The (100) surface of Ti2CN in Pmmn (6.0 Å film) was studied in optB88-vdW, where its WF equals 3.94 eV.
Within DFT-PBEsol, the (100) surface of Co2C in Pnnm (4.3 Å film) is found to have a WF of 4.80 eV.
Within PBE+rVV10L, CoFe(1 0 0) surface in Cmmm (8.4 Å thick film) is found to have a WF of 4.22 eV.
A 2D sheet of NbMo3O8 was studied in DFT-PBEsol, where its WF equals 7.26 eV.
Within DFT-PBEsol, the (100) surface of FeNiB2 in Pmn21 (4.6 Å film) (remark: doubtful) is found to have a WF of 5.16 eV.
Within PW91, La2NiS4(1 0 0) surface in I4/mmm (4.7 Å thick film) (remark: doubtful) is found to have a WF of 5.16 eV.
When NiSi (Pnma) is measured, the work function is 4.82 eV. Within DFT-PBEsol, orthorhombic NiSi(0 0 1) surface in Pnma (5.5 Å thick film) is found to have a WF of 4.35 eV.
Within DFT-PBE, L12 Fe3Pt(1 1 1) surface (6.4 Å thick film) is found to have a WF of 4.76 eV.
The (11-20) surface of SnHfGe2 in R3m (17.4 Å film) was studied in DFT-PBE (remark: doubtful: the cells may differ in a second way, such as a distortion that only some of them made, so their differences needn't come from the stated change), where its WF equals 4.31 eV.
Within DFT-PBE, a (110) slab of Cu (t ≈ 10 Å, outermost Cu atoms replaced with Ni) (remark: doubtful) is found to have a WF of 4.54 eV.
CaBi2(0 0 1) surface in Cmcm (9.1 Å thick film) was studied in r²SCAN+rVV10, where its WF equals 3.74 eV.
A sheet of HfSeTe in P3m1 (3 layers) was studied in DFT (LDA) (remark: doubtful), where its WF equals 5.04 eV.
A (001) slab of WSi2 (film thickness ~12 Å) was studied in SCAN, where its WF equals 4.64 eV.
Within DFT-PBEsol, WAlN2(11-20) surface in P3m1 (4.5 Å thick film) is found to have a WF of 3.48 eV.
Within DFT-r2SCAN, the (110) surface of MnFePdSi in F-43m (4.1 Å film) is found to have a WF of 4.26 eV.
Within RPBE, Ti2HfCN2(0 1 0) surface in Imm2 (4.3 Å thick film) is found to have a WF of 2.41 eV.
Within DFT-PBE, a (111) slab of CaSr3 (t ≈ 14 Å, outermost Ca atoms replaced with Y) is found to have a WF of 2.67 eV.
PdNi(0 0 1) surface in Pmmn (5.4 Å thick film) was studied in vdW-DF-cx, where its WF equals 4.65 eV.
Experimentally, Fe (phase not stated) has a work function of 4.5 eV (single crystal, (110) face, stepped surface). Fe(1 1 0) surface in Fm-3m (7.2 Å thick film) was studied in DFT-PBEsol (remark: doubtful), where its WF equals 4.45 eV.
A neutral vacant Hf site (VHf) (next to 4 S and 2 Se) in a sheet of HfSSe (calculated in a cell of 36 atoms) was studied in AM05, where its WF equals 6.23 eV.
Within PBE+D3(BJ), a 2D sheet of TiS2 in P-3m1 (thickness of 3 layers) is found to have a WF of 5.82 eV.
Within DFT-PBEsol, a (11-20) film of Bi (about 12 Å thick) is found to have a WF of 4.30 eV.
A (110) slab of TaNb3 (t ≈ 12 Å, outermost Nb atoms replaced with W) was studied in DFT-PBEsol, where its WF equals 4.77 eV.
The (001) surface of CrB-type SrSi in Cmcm (12.2 Å film) was studied in DFT-PBEsol, where its WF equals 2.91 eV.